Computed values

Crystal  Space group  Case  Method  Result
Ni$_{3}$Sb  Pm-3m  -  DFT (r2SCAN)  density of states within about 0.2 eV of the Fermi level 0.866 states/eV per atom; mean Fermi velocity 2.811 10⁵ m/s
Hf$_{4}$RuRh$_{3}$  I4/mmm  (100) facet, 9.0 Å film  hybrid DFT (HSE06)  density of states within about 0.2 eV of the Fermi level 0.429 states/eV per atom
LaTaGe  P4/nmm  (100) facet, 4.0 Å film  DFT (r2SCAN)  density of states within about 0.2 eV of the Fermi level 0.925 states/eV per atom
HfTaSi  P4/nmm  (100) facet, 5.7 Å film  DFT (LDA)  density of states within about 0.2 eV of the Fermi level 1.060 states/eV per atom
LaPt$_{4}$CuGa$_{2}$  R-3m  (11-20) facet, 6.4 Å film  hybrid DFT (HSE06)  density of states within about 0.2 eV of the Fermi level 0.390 states/eV per atom
Au$_{8}$Cu  I4/mmm  (001) facet, 7.9 Å film  hybrid DFT (HSE06)  density of states within about 0.2 eV of the Fermi level 0.245 states/eV per atom
Hf$_{4}$ZnAlN$_{2}$  P-6m2  (11-20) facet, 4.8 Å film  DFT (PBEsol)  density of states within about 0.2 eV of the Fermi level 0.666 states/eV per atom
Zr$_{2}$ZnIn  -  film with its surfaces parallel to the (100) planes, about 11 Å thick ({110} on the underlying tetragonal axes), with Ga for the outermost In  DFT (r2SCAN)  density of states within about 0.2 eV of the Fermi level 0.928 states/eV per atom